DFT results

## In₂GaAlN₄ (space group P-42m), Al_Ga⁰ center, 32-atom cell, from the pure elements
TPSS results
remark: doubtful: it includes the strain energy of another functional's geometry
formation enthalpy: -1.93 eV

## InGeTe3 (space group P-31m), sheet, 1 layer
DFT-LDA results
valence band maximum below the vacuum level: 5.47 eV

## Cu2OCl2 (space group Fddd), S substituting for Cl, 25% S
DFT (PBEsol) results
mean density of states in a window of roughly ±0.4 eV centred on EF: 0.590 states/eV per atom

## K₂NiCl₅ (space group I4mm)
r²SCAN+rVV10 results
total magnetic moment per atom: 0.12 Bohr magnetons per atom